DFT results

- 4H-SiC (space group P63mc), interstitial F, 4H polytype, charge +1, Cs symmetry, atom: the defect's F, with 1 C and 1 Si as neighbours: RPBE at r2SCAN's lattice Einstein frequency along the stiffest axis (all other atoms fixed) 712 1/cm